First-principles data

Formula & Space group & Case & Functional & Remark & Work function [eV] \\
\hline
Au$_{8}$ZnAl$_{2}$ (001) surface & P$\bar{1}$, no. 2 & thickness t = 13.2 Å & SOGGA & - & 4.9 \\
CeIr$_{2}$Sn$_{2}$ (100) surface & P4/nmm, no. 129 & thickness t = 6.6 Å & PBEsol+SOC & doubtful & 3.8 \\
RhNiP (10$\bar{1}$0) surface & P$\bar{6}$2m, no. 189 & thickness t = 15.3 Å & r2SCAN+rVV10 & - & 5.0 \\
IrRh$_{3}$ (110) surface & Pmmm, no. 47 & thickness t = 10.9 Å & DFT-PBEsol & - & 5.4 \\
IrB (100) surface & Cmcm, no. 63 & thickness t = 4.0 Å & DFT-PBEsol & - & 5.3 \\
Rh$_{4}$PtGa$_{5}$ (110) surface & P4/mmm, no. 123 & thickness t = 8.3 Å & hybrid DFT (HSE06) & - & 4.7 \\
Y$_{6}$BiSe$_{5}$ (010) surface & C2/m, no. 12 & thickness t = 12.3 Å & HISS & - & 2.7 \\
Ba$_{3}$In$_{2}$Bi$_{4}$ (010) surface & C2/m, no. 12 & thickness t = 9.8 Å & DFT (r2SCAN) & - & 3.3 \\
Ca2Zn3Al & P63/mmc & (10-10) surface, 4.8 Å film & DFT (r2SCAN) & - & 2.8 \\
Hf2Co4Ga3 & C2/m & (010) surface, 4.3 Å film & DFT (r2SCAN) & doubtful & 4.2 \\
Zr$_{2}$PdAl$_{2}$ (100) surface & P4/mbm, no. 127 & thickness t = 16.2 Å & HSE12 & - & 3.4 \\
MgTaRu$_{2}$ (110) surface & Fm$\bar{3}$m, no. 225 & thickness t = 4.4 Å & DFT-PBEsol & - & 4.4 \\
LaZn$_{2}$As$_{2}$ & - & (10$\bar{1}$1)-oriented film, thickness ≈ 10 Å, indices referred to the ordered cell & DFT-PBEsol & - & 3.4 \\
AgAl$_{5}$ (10$\bar{1}$0) surface & P$\bar{3}$m1, no. 164 & thickness t = 5.0 Å & DFT-PBEsol & - & 4.2 \\
BaLa$_{3}$ (110) surface & P4/mmm, no. 123 & thickness t = 7.9 Å & r2SCAN+SOC & - & 2.5 \\
Pt6Cu5Sb & - & (001) film, about 12 Å thick (on the ordered crystal's own axes) & DFT (r2SCAN) & - & 5.1 \\
Pt$_{6}$Zn$_{8}$Al (0001) surface & R$\bar{3}$, no. 148 & thickness t = 10.3 Å & hybrid DFT (HSE06) & - & 4.1 \\
Ti4TaCo5 & P4/mmm & (101) surface, 11.4 Å film & BEEF-vdW & - & 4.2 \\
ordered SnS$_{0.2}$Se$_{0.8}$ (100) surface & C2/m, no. 12 & thickness t = 18.1 Å & MS-PBEl & doubtful: the cells may differ in a second way, such as a distortion that only some of them made, so their differences needn't come from the stated change & 4.3 \\
MgAuSb (110) surface & F$\bar{4}$3m, no. 216 & thickness t = 13.7 Å & r2SCAN+D3(BJ) & - & 4.0 \\
Nb$_{4}$V$_{2}$C$_{3}$ (10$\bar{1}$0) surface & P31m, no. 157 & thickness t = 9.1 Å & HISS & - & 3.3 \\
Mg$_{2}$Y (001) surface & I4$_{1}$/amd, no. 141 & thickness t = 13.8 Å & hybrid DFT (HSE06) & - & 3.0 \\
HfNb$_{2}$Si$_{2}$ (100) surface & P4/mbm, no. 127 & thickness t = 13.6 Å & HISS+SOC & - & 4.1 \\
Y$_{3}$ScIn$_{4}$ & - & (110)-oriented film, thickness ≈ 10 Å, Ga substituted for the outermost In & DFT-PBEsol & - & 3.5 \\